Sc5AlN6 (C2/m) by PET-OMAD-S+D3(BJ) (machine-learned potential) => GH 169.1 GPa, E_Hill 403.6 GPa, ν_VRH 0.194
Zr2Pt2Si3Ge (Pmm2) by MACE-MPA-0 (machine-learned potential) => GH 57.59 GPa, E_Hill 149.8 GPa, highest Gamma-point phonon wavenumber of the calculated cell 329.1 cm-1, ν_VRH 0.300, polycrystalline longitudinal sound velocity 4.750 km s⁻¹, polycrystalline transverse sound velocity 2.537 km s⁻¹
PdPt3S3Te (Pm) by PET-OMat-S (machine-learned potential) => GH 21.06 GPa, E_Hill 59.02 GPa
MoRuAl4 (Cmmm) by PET-OMAD-S (machine-learned potential) => GH 57.28 GPa, E_Hill 152.4 GPa, ν_VRH 0.330, polycrystalline longitudinal sound velocity 6.194 km s⁻¹, polycrystalline transverse sound velocity 3.121 km s⁻¹, Debye characteristic temperature from elastic data 428.7 K
ScGa3O6 (R3) by PBEsol => GH 78.24 GPa, E_Hill 202.8 GPa, highest Gamma-point phonon wavenumber of the calculated cell 656.6 cm-1, alloy formation enthalpy from the R-3 parent compounds Sc2O3 and Ga2O3 34.13 meV/atom, ν_VRH 0.296, polycrystalline longitudinal sound velocity 6.981 km s⁻¹
Fe3CoNi2 (C2/m) by MEAM (force field) (remark: doubtful: it relaxed to a cell whose proportions differ from the given one's by over 8%) => GH 59.55 GPa, E_Hill 161.8 GPa, ν_VRH 0.359, polycrystalline longitudinal sound velocity 5.714 km s⁻¹, polycrystalline transverse sound velocity 2.683 km s⁻¹, Debye characteristic temperature from elastic data 398.3 K
Ti2TaNbSi8 (C222) by PET-OMat-S (machine-learned potential) => GH 116.5 GPa, E_Hill 280.8 GPa, highest Gamma-point phonon wavenumber of the calculated cell 416.8 cm-1, alloy formation enthalpy from the F222 parent compounds TiNbSi4 and TiTaSi4 -0.273 meV/atom
Pb5S4Se (Immm) by PET-OMAD-S (machine-learned potential) => GH 24.39 GPa, E_Hill 63.36 GPa, ν_VRH 0.299, polycrystalline longitudinal sound velocity 3.289 km s⁻¹, polycrystalline transverse sound velocity 1.762 km s⁻¹, Debye characteristic temperature from elastic data 197.1 K
YScTa2O8 (P2) by MACE-MPA-0 (machine-learned potential) => GH 53.11 GPa, E_Hill 141.9 GPa, highest Gamma-point phonon wavenumber of the calculated cell 791.0 cm-1, alloy formation enthalpy from the P2/c parent compounds YTaO4 and ScTaO4 14.49 meV/atom, ν_VRH 0.336, polycrystalline longitudinal sound velocity 5.608 km s⁻¹
CsKGeF6 (P3m1) by PBEsol => GH 8.85 GPa, E_Hill 22.12 GPa, highest Gamma-point phonon wavenumber of the calculated cell 575.2 cm-1, ν_VRH 0.249, polycrystalline longitudinal sound velocity 2.636 km s⁻¹, polycrystalline transverse sound velocity 1.523 km s⁻¹
MgCd4HgSe4S2 (Cm) by SevenNet-0 (machine-learned potential) => GH 14.21 GPa, E_Hill 38.66 GPa, highest Gamma-point phonon wavenumber of the calculated cell 262.2 cm-1, alloy formation enthalpy from the Cm parent compounds MgCd4HgSe6 and MgCd4HgS6 12.09 meV/atom, ν_VRH 0.360, polycrystalline longitudinal sound velocity 3.554 km s⁻¹
ZrSiN2F2 (Fdd2) by PBEsol => GH 54.58 GPa, E_Hill 145.3 GPa, directional harmonic mean hole mass ⟨1/mh*⟩⁻¹ 1.650 m0